1. Ti3MgC2N2(01-18) (R-3m): r2SCAN surface energy 1.48 J/m²
2. Mg8Bi2Te5(100) (C2): r2SCAN+rVV10 surface energy 0.54 J/m²